Simulation summary

| Compound | Space group | System | Method | ε$_{⊥}$ (normal to the (0001) plane) [%] |
|---|---|---|---|---|
| CdMn$_{4}$S$_{5}$ | R$\bar{3}$m | (0001) plane strained biaxially by -0.75% | DFT-PBEsol | 0.701 |
| Ba3IrMn2O9 | R3m | -1.5% biaxial strain in the (0001) plane | DFT-PBEsol | 0.795 |
| MoWS$_{2}$Te$_{2}$ | P$\bar{6}$m2 | (0001) plane strained biaxially by -0.75% | PBE+D3(BJ) | 0.281 |
| SnGe | R3m | (0001) plane strained biaxially by +2% | DFT-PBEsol | -1.145 |
| LiNbS$_{3}$ | R3c | (0001) plane strained biaxially by -3% | DFT (r2SCAN) | 2.309 |
| Al$_{3}$NPAs | P3m1 | (0001) plane strained biaxially by -2.4% | DFT-PBEsol | 1.444 |
| hexagonal mercuric oxide | - | (0001) plane strained biaxially by -0.75% | PBE+D3(BJ) | 0.548 |
| Pt$_{3}$Zn$_{3}$Sn$_{2}$ | P$\bar{6}$m2 | (0001) plane strained biaxially by +1.5% | DFT-PBEsol | -1.300 |
| ZrTiS4 | P-3m1 | -2.4% biaxial strain in the (0001) plane | PBE+D3(BJ) | 0.758 |
| Mg$_{6}$S$_{4}$TeSe | P3 | (0001) plane strained biaxially by -3.6% | DFT-PBEsol | 3.602 |
| Cd3S2Te | P3m1 | -3% biaxial strain in the (0001) plane | DFT (LDA) | 2.727 |
| HfTa2C3 | P-3m1 | -2.4% biaxial strain in the (0001) plane | DFT-PBE | 1.662 |
| HgCd$_{3}$S$_{2}$Se$_{2}$ | P3m1 | (0001) plane strained biaxially by +1% | DFT-PBEsol | -0.920 |
| TaNbCN | P6$_{3}$mc | (0001) plane strained biaxially by +0.8% | DFT-PBEsol | -0.530 |
| Cd$_{4}$HgTe$_{5}$ | R3m | (0001) plane strained biaxially by -0.8% | DFT-PBEsol | 0.674 |
| GaAlP$_{2}$ | R3m | (0001) plane strained biaxially by -1.5% | DFT-PBE | 0.532 |